Computed values

* N1 Ta2 in P-31m, no. 162, (11-20) surface plane, 10.5 Å film: N12 vacuum work function 3.51 eV